## Cu3Ni(111) surface [Pm-3m], 8.2 Å slab
PBE results
electron work function: 4.86 eV

## VTiO4(100) surface [Cmmm], 9.8 Å slab
PBE results
electron work function: 5.95 eV

## W2MoSi6(100) surface [C2/m], 17.8 Å slab
optB86b-vdW results
electron work function: 4.91 eV

## ordered RhSi0.5Ge0.5(010) surface [Pmc21], 12.9 Å slab
PBEsol results
electron work function: 4.64 eV

## Zn2Al5(100) surface [C2/m], 9.4 Å slab
rSCAN results
electron work function: 4.11 eV

## palladium (Pd), (10-10) film, ≈9-Å-thick layer
PBE results
electron work function: 5.11 eV

## TiGeSi(110) surface [F222], 4.3 Å slab
AM05 results
remark: doubtful
electron work function: 3.66 eV

## SnBiSbTe4, neutral Sb vacancy in a sheet, 28-atom supercell
PBE results
remark: doubtful
electron work function: 5.08 eV

## YP [Fm-3m], (001) surface, 16.8 Å film
PBE results
electron work function: 4.13 eV

## VNiSi(110) surface [F-43m], 3.9 Å slab
r2SCAN results
electron work function: 4.52 eV

## ZrNiSi2(100) surface [Pmn21], 3.8 Å slab
PBE results
electron work function: 4.34 eV

## MnCo2 [P-3m1], (0001) surface, 5.9 Å film
PBE results
remark: doubtful
electron work function: 4.79 eV